Pb₃SnS₄ in P2₁/m, no. 11, substitutional Li on the Pb site (Li_Pb) (site 2 of 3), site fraction 1/12 by HSE06 (remark: doubtful) => substitution energy -0.56 eV